Computed values

N_O defect in a-In-Ga-Zn-O with a cation ratio of In:Ga:Zn = 4:2:3, O site originally coordinated by Zn (1.90 Å) and two In (2.05, 2.19 Å), EF at the CBM, referenced to ½N₂ and ½O₂
functional: HSE06 (relaxed in HSE06)
remark: a learned potential made the glass; not checked against measurements, and a related check on crystals missed; one site in one model; may include the glass's own relaxation
E^f (q = +1): 5.01 eV
E^f (q = 0): 4.56 eV
E^f (q = -1): 3.88 eV